DFT results

* cubic gallium(III) arsenide, O_{As}–v_{Ga} pair, q = -2, C3v: HSE06 at r²SCAN's lattice (remark: the cell may be too small) mean bond length d_O–Ga from the defect O to its 3 nearest Ga atoms (64-atom host supercell, 1×1×1 k-mesh) 2.010 angstrom